| formula | case | theory | remark | result |
|---|---|---|---|---|
| OH-terminated α-cristobalite SiO2(101) bearing 4.9 single Si–OH groups per square nanometer | C atom (bonded to 3 H and 2 Al) of intact adsorbed Al2Me6, coverage 0.61 per nm² | HSE06 ΔSCF on r2SCAN+rVV10 geometries | its lab check passed, but had no case like this; partly dissociated, with a bond stretched by over 18% | core-level C 1s binding energy (from the vacuum level of the adsorbate-free surface, calibrated to one measured line) 289.40 eV |
| adsorbate-free Ru(0001) | C atom (in C5O5W; bonded to O and W; one of 3 alike) of reacted W(CO)6 (split into C5O5W (on Ru) and CO (on Ru)), coverage 0.99 per nm² | PBEsol ΔSCF on r2SCAN+rVV10 geometries | its lab check passed, but had no case like this; other products may be lower | core-level C 1s binding energy (from the Fermi level, calibrated to one measured line) 285.73 eV |
| silicon (100) surface in the 2×1 reconstruction with one fluorine atom bonded to each dimer atom | C atom (bonded to 3 H and N; one of 2 alike) of intact adsorbed HNMe2, coverage 0.85 per nm² | PBEsol ΔSCF on r2SCAN+rVV10 geometries | - | core-level C 1s binding energy (from the vacuum level of the adsorbate-free surface, calibrated to one measured line) 291.69 eV |
| adsorbate-free Mo(110) | C atom (in CO; bonded to O, and to 3 Mo of the surface) of the adsorbed product of the step Ru(dmbd)(CO)3 → Ru(dmbd)(CO)2* + CO* (dmbd = 2,3-dimethylbutadiene), coverage 0.89 per nm² | r2SCAN ΔSCF on r2SCAN+rVV10 geometries | its lab check passed, but had no case like this; the product may have lower forms | core-level C 1s binding energy (from the Fermi level, calibrated to one measured line) 284.45 eV |
| amorphous Al2O3 with 7.2 F per nm² | C atom (in CH3; bonded to 3 H, and to Al of the surface) of reacted GaMe3 (split into C2H6Ga (on F) and CH3 (on Al)), coverage 0.90 per nm² | r2SCAN ΔSCF on r2SCAN+rVV10 geometries | its lab check passed, but had no case like this; one small patch, and a learned potential made the glass; the surface is metastable, as it has a lower form; other products may be lower | core-level C 1s binding energy (from the vacuum level of the adsorbate-free surface, calibrated to one measured line) 289.80 eV |
| a-HfO2 (6.7 OH/nm²) | C atom (bonded to H, O and C) of intact adsorbed benzaldehyde, coverage 0.84 per nm² | r2SCAN ΔSCF on r2SCAN+rVV10 geometries | its lab check passed, but had no case like this; one small patch, and a learned potential made the glass; less sure, as electrons probably drifted into a level that the hole pulls down | core-level C 1s binding energy (from the vacuum level of the adsorbate-free surface, calibrated to one measured line) 292.03 eV |
| gaseous diisopropylamine (HNiPr2) | C atom (bonded to H, N and 2 C; one of 2 alike), isolated molecule | r2SCAN ΔSCF on r2SCAN+rVV10 geometries | - | core-level C 1s binding energy (from the vacuum level, calibrated to one measured line) 291.16 eV; core-level C 1s binding-energy shift (relative to C bonded to 4 H in gaseous CH4) 0.32 eV; initial-state part of the C 1s shift (relative to C bonded to 4 H in gaseous CH4) 1.29 eV; final-state (screening) part of the C 1s shift (relative to C bonded to 4 H in gaseous CH4) -0.97 eV |
| Ir(111) surface with a 1/4 ML (2×2) oxygen overlayer in fcc hollow sites | C atom (bonded to H, 2 C and Ir, and to Ir of the surface) of intact adsorbed (1,3-cyclohexadiene)(methylcyclopentadienyl)iridium, coverage 0.98 per nm² | PBEsol ΔSCF on r2SCAN+rVV10 geometries | its lab check passed, but had no case like this | core-level C 1s binding energy (from the Fermi level, calibrated to one measured line) 285.16 eV |
| Si0.5Ge0.5(100)-2×1 with 1 ML of H (one on every dimer atom) | C atom (in C4H10Al; bonded to 3 H and C; one of 2 alike) of reacted AlEt3 (split into C4H10Al (on Ge) and C2H5 (on Si)), coverage 0.82 per nm² | r2SCAN ΔSCF on r2SCAN+rVV10 geometries | its lab check passed, but had no case like this; one random arrangement of the alloy; other products may be lower | core-level C 1s binding energy (from the vacuum level of the adsorbate-free surface, calibrated to one measured line) 289.49 eV |
| clean (110)-oriented RuAl surface | C atom (bonded to 3 H and Al) of intact adsorbed AlMeCl2, coverage 1.00 per nm² | RPBE ΔSCF on r2SCAN+rVV10 geometries | its lab check passed, but had no case like this; at best metastable, as a reacted form is lower | core-level C 1s binding energy (from the Fermi level, calibrated to one measured line) 283.05 eV |
| bare β-Si3N4 (0001) surface | C atom (in C5H7O2; bonded to O and 2 C, and to N of the surface; one of 2 alike) of reacted acetylacetone (enol) (split into C5H7O2 (on N and Si) and H (on N)), coverage 0.67 per nm² | r2SCAN ΔSCF on r2SCAN+rVV10 geometries | its lab check passed, but had no case like this; the surface is metastable, as it has a lower form; other products may be lower | core-level C 1s binding energy (from the vacuum level of the adsorbate-free surface, calibrated to one measured line) 293.13 eV |
| bare a-InGaZnO4 | C atom (bonded to 2 F and C, and to O of the surface; one of 2 alike) of intact adsorbed hexafluorobutadiene, coverage 0.86 per nm² | r2SCAN ΔSCF on r2SCAN+rVV10 geometries | its lab check passed, but had no case like this; one small patch, and a learned potential made the glass; a bond of the surface opens | core-level C 1s binding energy (from the vacuum level of the adsorbate-free surface, calibrated to one measured line) 296.23 eV |
| adsorbate-free W(110) | C atom (in C3H7Si; bonded to 3 H and C) of reacted Si(nPr)Cl3 (split into C3H7Si (on W) and 3 × Cl (on W)), coverage 0.88 per nm² | r2SCAN ΔSCF on r2SCAN+rVV10 geometries | its lab check passed, but had no case like this; other products may be lower; a charge-transfer final state, so the main line may lie higher | core-level C 1s binding energy (from the Fermi level, calibrated to one measured line) 284.51 eV |
| clean (100)-oriented MgO surface | C atom (bonded to 3 H and N; one of 2 alike) of intact adsorbed SiMe3(NMe2), coverage 0.71 per nm² | r2SCAN ΔSCF on r2SCAN+rVV10 geometries | its lab check passed, but had no case like this | core-level C 1s binding energy (from the vacuum level of the adsorbate-free surface, calibrated to one measured line) 290.60 eV |
| adsorbate-free Cu(111) | C atom (bonded to H, O and C) of intact adsorbed benzaldehyde, coverage 1.14 per nm² | PBEsol ΔSCF on r2SCAN+rVV10 geometries | its lab check passed, but had no case like this | core-level C 1s binding energy (from the Fermi level, calibrated to one measured line) 285.26 eV |
| gaseous tetrakis(ethylmethylamido)tin (Sn(NEtMe)4) | C atom (bonded to 3 H and N; one of 4 alike), isolated molecule | HSE06 ΔSCF on r2SCAN+rVV10 geometries | - | core-level C 1s binding energy (from the vacuum level, calibrated to one measured line) 290.86 eV; core-level C 1s binding-energy shift (relative to C bonded to 4 H in gaseous CH4) 0.02 eV |
| clean (010)-oriented NiSi surface (Pnma convention, b shorter than a and c) | C atom (bonded to H and C, and to Si of the surface; one of 2 alike) of intact adsorbed C2H2, coverage 0.89 per nm² | PBEsol ΔSCF on r2SCAN+rVV10 geometries | its lab check passed, but had no case like this; the thin slab distorts; the surface is metastable, as it has a lower form | core-level C 1s binding energy (from the Fermi level, calibrated to one measured line) 283.35 eV |
| hydroxylated anatase TiO2(001), with 4.7 terminal OH per nm² | C atom (in C5H16NSi, which has no bond to the surface; bonded to 3 H and Si; C-Si 1.85 Å; one of 2 alike) of reacted SiMe3(NMe2) (turned into C5H16NSi (with H from the slab, with no bond to the surface)), coverage 0.78 per nm² | HSE06 ΔSCF on r2SCAN+rVV10 geometries | its lab check passed, but had no case like this; the real surface's full reconstruction is left out; other products may be lower | core-level C 1s binding energy (from the vacuum level of the adsorbate-free surface, calibrated to one measured line) 290.38 eV |
| gaseous bis(acetylacetonato)zinc (Zn(acac)2) | C atom (bonded to O and 2 C; one of 4 alike), isolated molecule | PBEsol ΔSCF on r2SCAN+rVV10 geometries | its lab check passed, but lacked some of these elements | core-level C 1s binding energy (from the vacuum level, calibrated to one measured line) 292.42 eV; core-level C 1s binding-energy shift (relative to C bonded to 4 H in gaseous CH4) 1.58 eV |
| clean (100)-oriented TiN surface | C atom (in C3H5O2; bonded to 2 H and 2 C) of reacted EtCOOH (split into C3H5O2 (on Ti) and H (on Ti)), coverage 0.86 per nm² | RPBE ΔSCF on r2SCAN+rVV10 geometries | its lab check passed, but had no case like this; other products may be lower; the hole is probably overscreened in this small cell; a charge-transfer final state, so the main line may lie higher | core-level C 1s binding energy (from the Fermi level, calibrated to one measured line) 286.13 eV |